Calculated properties

crystal & space group & system & theory & remark & result \\
\hline
UNI & #129 & - & DFT (LDA) & doubtful & density of states within about 0.2 eV of the Fermi level 1.915 states/eV per atom; spin polarisation near the Fermi level 99.85 % \\
Cu₂SiS₃ & #43 & - & DFT-PBEsol & - & formation energy -0.50 eV/atom \\
Al₃Ag₅(100) surface & #12 & slab thickness = 9.2 Å & r2SCAN+SOC & - & density of states within about 0.2 eV of the Fermi level 0.316 states/eV per atom \\
indium monobismuthide & #129 & As dopant on a Bi site, 1/16 substitution & HSEsol & - & density of states within about 0.4 eV of the Fermi level 0.239 states/eV per atom \\